Computed values

amorphous SiOCN with 11% H (modelled as Si40O40N18C10H14), reaction Si-C + H2S → Si-SH + H-C of one molecule with one Si-C bond, at one 2.03 Å bond picked for a low transition state, with the attacked Si bonded to 1 O, 1 N and 2 C, and the leaving C to 4 Si at angles of 99°, 115° and 116° to the bond by PBE0-D3(BJ) on r²SCAN+rVV10 geometries (remark: not checked against measurements; the glass is a bond-switching model) → energy of the molecule beside the bond before it reacts (relative to the free gas and the empty glass) -0.63 eV
amorphous phase of Nb2O5, reaction Nb-O + CH3OH → Nb-OCH3 + H-O of one molecule with one Nb-O bond, for one 1.8 Å Nb–O bond selected for low product energy, attacked Nb coordinated by 5 O, leaving O by 2 Nb, Nb–O–Nb angle 142° by PBE0-D3(BJ) on r²SCAN+rVV10 geometries (remark: not checked against measurements; a learned potential made the glass; other bonds change too; the search is unsure in glasses with a metal) → energy of the molecule beside the bond before it reacts (relative to the free gas and the empty glass) -0.28 eV
amorphous Si46N32C26H28 (SiCN:H, [H] = 21 at.%), reaction Si-H + HBr → Si-Br + H2 of one molecule with one Si-H bond, evaluated at one typical 1.5 Å bond, with the attacked Si centre forming one Si–H bond (1.50 Å) and three Si–C bonds (1.78, 1.82, 1.97 Å), and the displaced H linked to 1 Si by r²SCAN+rVV10 (remark: not checked against measurements; the glass is a bond-switching model; this glass's gap and easiest reactions may be those of defects) → energy of the molecule beside the bond before it reacts (relative to the free gas and the empty glass) -0.53 eV
amorphous phase of Hf2Si2O5N2, reaction Si-O + H2 → Si-H + H-O of one molecule with one Si-O bond, single Si–O bond (1.61 Å) selected for a low-lying transition state, with the Si under attack coordinated by 3 O + 1 N and the leaving O coordinated by 1 Si + 1 Hf, angle to the bond 97° by r²SCAN+rVV10 (remark: not checked against measurements; a learned potential made the glass; other bonds change too; the search is unsure in glasses with a metal) → energy of the molecule beside the bond before it reacts (relative to the free gas and the empty glass) 0.47 eV
amorphous GeSe, reaction Ge-Ge + H2S → Ge-SH + H-Ge of one molecule with one Ge-Ge bond, at one 2.72 Å bond picked as typical, with the attacked Ge bonded to 2 Se and 1 Ge, and the leaving Ge to 2 Se and 2 Ge at angles of 114°, 115° and 127° to the bond by PBE0-D3(BJ) on r²SCAN+rVV10 geometries (remark: not checked against measurements; a learned potential made the glass; other bonds change too; includes a lasting rearrangement of the glass) → energy of the molecule beside the bond before it reacts (relative to the free gas and the empty glass) 1.02 eV
carbon-doped oxide (SiCOH) with one CH3 for every three Si (amorphous Si30C10O55H30 model), reaction Si-O + H2S → Si-SH + H-O of one molecule with one Si-O bond, one bond selected for low ETS, r = 1.62 Å, CN(attacked Si) = 4 O, CN(leaving O) = 2 Si, θ(Si–O–Si) = 122° by rev-vdW-DF2 on r²SCAN+rVV10 geometries (remark: not checked against measurements; the glass is a bond-switching model) → energy of the molecule beside the bond before it reacts (relative to the free gas and the empty glass) -0.46 eV
amorphous phase of GeSe2, reaction Ge-Se + HF → Ge-F + H-Se of one molecule with one Ge-Se bond, site selected as typical, Ge–Se distance 2.37 Å, first shell of 4 Se for the attacked Ge and 2 Ge for the leaving Se, Ge–Se–Ge = 98° by PBE0-D3(BJ) on r²SCAN+rVV10 geometries (remark: not checked against measurements; a learned potential made the glass) → energy of the molecule beside the bond before it reacts (relative to the free gas and the empty glass) -0.35 eV
amorphous phase of HfSiO4, reaction Si-O + NH3 → Si-NH2 + H-O of one molecule with one Si-O bond, single site chosen for a low-energy product: bond length 1.59 Å, Si under attack bound to 4 O, departing O bound to 1 Si and 1 Hf with a bond angle of 103° by r²SCAN+rVV10 (remark: not checked against measurements; a learned potential made the glass; the search is unsure in glasses with a metal) → energy of the molecule beside the bond before it reacts (relative to the free gas and the empty glass) -0.43 eV
amorphous phase of Ta3N5, reaction Ta-N + NH3 → Ta-NH2 + H-N of one molecule with one Ta-N bond, one scissile bond of 1.97 Å selected for a low-lying transition state, with 5 N around the target Ta and 3 Ta around the leaving N, whose other bonds are at 100° and 135° to it by rev-vdW-DF2 on r²SCAN+rVV10 geometries (remark: not checked against measurements; a learned potential made the glass; other bonds change too; the search is unsure in glasses with a metal) → energy of the molecule beside the bond before it reacts (relative to the free gas and the empty glass) -0.01 eV
H12Si108 model of a-Si:H with 10% H, reaction Si-H + H2S → Si-SH + H2 of one molecule with one Si-H bond, single Si–H bond (1.5 Å) chosen for a low TS energy, attacked Si with 1 H and 3 Si neighbours, leaving H with 1 Si neighbours by r²SCAN on r²SCAN+rVV10 geometries (remark: not checked against measurements; a learned potential made the glass; other bonds change too; some cells of the glass have a lower form) → energy of the molecule beside the bond before it reacts (relative to the free gas and the empty glass) 0.03 eV
organosilicate glass (SiCOH) with 25% of its bridges as Si-CH2-Si (Si32C16O48H32 model), reaction Si-O + H2S → Si-SH + H-O of one molecule with one Si-O bond, site selected as typical, Si–O distance 1.63 Å, first shell of 4 O for the attacked Si and 2 Si for the leaving O, Si–O–Si = 144° by rev-vdW-DF2 on r²SCAN+rVV10 geometries (remark: not checked against measurements; the glass is a bond-switching model) → energy of the molecule beside the bond before it reacts (relative to the free gas and the empty glass) -0.49 eV
amorphous hydrogenated silicon carbide (a-SiC:H) containing 42 at.% hydrogen (Si40C44H60 model), reaction Si-Si + HBr → Si-Br + H-Si of one molecule with one Si-Si bond, attack on one representative Si center with 1 H, 2 C and 1 Si neighbors, breaking its 2.39 Å bond to Si with 2 C and 2 Si neighbors at 95°, 115° and 130° to that bond by r²SCAN on r²SCAN+rVV10 geometries (remark: not checked against measurements; the glass is a bond-switching model) → energy of the molecule beside the bond before it reacts (relative to the free gas and the empty glass) 0.90 eV
phosphosilicate glass with one P to eight Si (modelled as Si32P4O74), reaction P-O + H2S → P-SH + H-O of one molecule with one P-O bond, at one 1.59 Å bond picked for a low transition state and for a low product, with the attacked P bonded to 4 O, and the leaving O to 1 P and 1 Si at an angle of 136° to the bond by r²SCAN+rVV10 (remark: not checked against measurements; the glass is a bond-switching model) → energy of the molecule beside the bond before it reacts (relative to the free gas and the empty glass) -0.33 eV
amorphous WO3, reaction W-O + HCl → W-Cl + H-O of one molecule with one W-O bond, at one 1.69 Å bond picked as typical, with the attacked W bonded to 5 O, and the leaving O to 1 W by r²SCAN on r²SCAN+rVV10 geometries (remark: not checked against measurements; a learned potential made the glass; its cells are open ones, with large voids; the search is unsure in glasses with a metal) → energy of the molecule beside the bond before it reacts (relative to the free gas and the empty glass) 0.34 eV
Si42C10O64 model of amorphous silicon oxycarbide containing 9 at.% carbon and no hydrogen, reaction Si-C + HBr → Si-Br + H-C of one molecule with one Si-C bond, at a representative 1.89 Å Si–C bond, with the attacked Si coordinated by 2 O and 2 C, and the leaving C by 4 Si at 82°, 112° and 120° to that bond by PBE0-D3(BJ) on r²SCAN+rVV10 geometries (remark: not checked against measurements; the glass is a bond-switching model) → energy of the molecule beside the bond before it reacts (relative to the free gas and the empty glass) -0.47 eV
porous OSG low-k dielectric (SiCOH) with Si:CH3 = 3:2 (represented by Si27C18O45H54), reaction Si-CH3 + H2S → Si-SH + CH4 of one molecule with one Si-CH3 bond, single site chosen for a low-energy transition state: bond length 1.84 Å, Si under attack with 3 O and 1 C neighbors, departing C with 3 H and 1 Si neighbors and angles to the bond of 111°, 111° and 112° by PBE0-D3(BJ) on r²SCAN+rVV10 geometries (remark: not checked against measurements; the glass is a bond-switching model) → energy of the molecule beside the bond before it reacts (relative to the free gas and the empty glass) -0.36 eV
Si40O70 model of amorphous SiOₓ with x = 1.75, reaction Si-Si + NH3 → Si-NH2 + H-Si of one molecule with one Si-Si bond, attack on Si bonded to 3 O and 1 Si at one representative 2.35 Å bond, displacing Si bonded to 3 O and 1 Si at 102°, 103° and 132° to the breaking bond by r²SCAN+rVV10 (remark: not checked against measurements; the glass is a bond-switching model) → energy of the molecule beside the bond before it reacts (relative to the free gas and the empty glass) -0.58 eV
amorphous phase of GeS2, reaction Ge-S + HBr → Ge-Br + H-S of one molecule with one Ge-S bond, one bond selected for low ETS, r = 2.35 Å, CN(attacked Ge) = 2 S, CN(leaving S) = 2 Ge, θ(Ge–S–Ge) = 83° by r²SCAN+rVV10 (remark: not checked against measurements; a learned potential made the glass) → energy of the molecule beside the bond before it reacts (relative to the free gas and the empty glass) -0.19 eV
Si44O66 model of amorphous SiOₓ with x = 1.5, reaction Si-O + H2 → Si-H + H-O of one molecule with one Si-O bond, one Si–O–Si linkage of 147° picked for low TS energy, reacting bond 1.66 Å, with 2 O and 2 Si on the attacked Si and 2 Si on the leaving O by r²SCAN+rVV10 (remark: not checked against measurements; the glass is a bond-switching model) → energy of the molecule beside the bond before it reacts (relative to the free gas and the empty glass) -0.14 eV
amorphous SnO2, reaction Sn-O + NH3 → Sn-NH2 + H-O of one molecule with one Sn-O bond, at one 2.05 Å bond picked for a low transition state, with the attacked Sn bonded to 5 O, and the leaving O to 3 Sn at angles of 106° and 126° to the bond by r²SCAN+rVV10 (remark: not checked against measurements; a learned potential made the glass; other bonds change too; the search is unsure in glasses with a metal) → energy of the molecule beside the bond before it reacts (relative to the free gas and the empty glass) -0.35 eV
amorphous La2Si2O7, reaction La-O + CH3OH → La-OCH3 + H-O of one molecule with one La-O bond, at one 2.74 Å bond picked as typical, with the attacked La bonded to 7 O, and the leaving O to 4 La at angles of 94°, 105° and 133° to the bond by PBE0-D3(BJ) on r²SCAN+rVV10 geometries (remark: not checked against measurements; a learned potential made the glass; other bonds change too; the search is unsure in glasses with a metal) → energy of the molecule beside the bond before it reacts (relative to the free gas and the empty glass) 1.38 eV
non-crystalline SiO2 of normal mass density from a bond-switching simulation, reaction Si-O + HCl → Si-Cl + H-O of one molecule with one Si-O bond, for one 1.63 Å Si–O bond selected for low product energy, attacked Si coordinated by 4 O, leaving O by 2 Si, Si–O–Si angle 130° by r²SCAN+rVV10 (remark: not checked against measurements; the glass is a bond-switching model) → energy of the molecule beside the bond before it reacts (relative to the free gas and the empty glass) -0.33 eV
amorphous phase of CaMgSi2O6, reaction Ca-O + NH3 → Ca-NH2 + H-O of one molecule with one Ca-O bond, at a representative 2.41 Å Ca–O bond, with the attacked Ca coordinated by 7 O, and the leaving O by 1 Si and 3 Ca at 98°, 101° and 161° to that bond by PBE0-D3(BJ) on r²SCAN+rVV10 geometries (remark: not checked against measurements; a learned potential made the glass; other bonds change too; the search is unsure in glasses with a metal; includes a lasting rearrangement of the glass) → energy of the molecule beside the bond before it reacts (relative to the free gas and the empty glass) -0.04 eV
amorphous phase of As2Se3, reaction As-Se + HF → As-F + H-Se of one molecule with one As-Se bond, one bond selected for low ETS, r = 2.49 Å, CN(attacked As) = 3 Se, CN(leaving Se) = 2 As, θ(As–Se–As) = 90° by PBE0-D3(BJ) on r²SCAN+rVV10 geometries (remark: not checked against measurements; a learned potential made the glass) → energy of the molecule beside the bond before it reacts (relative to the free gas and the empty glass) -0.24 eV